Computed values

crystal & space group & method & remark & formation energy per atom [eV per atom] \\
\hline
AuS & P2_1/c & r2SCAN+D3(BJ) & - & -0.1 \\
Sr3ZnTaNbO9 & P3m1 & LDA & doubtful: it includes the strain energy of another functional's geometry & -3.1 \\
Co2IrPt3Rh2 & Fmmm & SOGGA & doubtful: it includes the strain energy of another functional's geometry & 0.0 \\
NiRu3Si5W & P4mm & OFR2 & doubtful: it includes the strain energy of another functional's geometry & -0.4 \\
AgGaSe4Zn2 & I-42m & GGA-PBEsol & - & -0.5 \\
BaMnO4Pb & I4mm & r²SCAN & - & -2.1 \\
Ag3F7Sn & R3m & LDA & doubtful: it includes the strain energy of another functional's geometry & -1.8 \\
MoS8VW2 & Imm2 & r²SCAN & doubtful: it includes the strain energy of another functional's geometry & -0.9 \\
Cs4CdZnSn2 & C2/m & GGA-PBEsol & - & -0.2 \\
MgNiPdSi2Sr & P2_1/m & HSE06 & doubtful: it includes the strain energy of another functional's geometry & -0.6 \\
Cu6S8SnW & F-43m & MACE-MPA-0 (machine-learned potential) & - & -0.4 \\
GaMn2NRu & P4/mmm & MACE-MPA-0 (machine-learned potential) & - & -0.2 \\
CdO6Sb2 & P-31m & GGA-PBEsol & - & -1.5 \\
AuF6GaNa2 & C2/m & HSE06 & doubtful: it includes the strain energy of another functional's geometry & -2.4 \\
CoGaRuZr & F-43m & r²SCAN & - & -0.5 \\
S3SeSnZr & Cm & rev-vdW-DF2 & - & -1.0 \\